Calculations on the reaction Zn(C2H5)2(g) → ZnC2H5* + C2H5* (dissociative adsorption; ZnC2H5 goes to the As atom and C2H5 to the Ga atom) at two top atoms that face each other across a trough (bare Ga and bare As) on clean GaAs (110) (in-plane supercell area 1.35 nm²) with RPBE//r2SCAN+rVV10 (remark: not checked against measurements) yield an energy of adsorption before reaction, with negative values for bound states of 0.35 eV and an energy of reaction, from isolated reactants to product of 0.06 eV.
Calculations on gas-phase electron-impact dissociative ionization of TiCl<sub>4</sub>·py to TiCl<sub>3</sub>·py⁺ + a neutral Cl atom, with 2 electrons outgoing (py: pyridine) with PBE0-D3(BJ)//ωB97X-D3(BJ) (remark: not checked against measurements) yield a thermochemical threshold at 0 K of 9.90 eV.